Computed values

| Formula | Space group | System | Theory | Electron affinity [eV] |
|---|---|---|---|---|
| ordered ZnSe0.8Te0.2(11-20) surface | R3m | d_slab = 4.0 Å | SCAN | 2.99 |